First-principles data

crystal, system, theory, remark, reaction barrier measured from the adsorbed reactant [eV], "transition-state energy relative to that on the clean surface, both referenced to the gas phase [eV]"
Ru(acac)2(CO)₂* → Ru(acac)2(CO)* + CO* step on ruthenium (0001) bearing 5.0 adsorbed O atoms per nm², "1.59 nm² cell, acac: acetylacetonate", optB88-vdW//rev-vdW-DF2, the same calculation in rev-vdW-DF2 missed its lab check on clean surfaces' barriers, 0.25, 0.48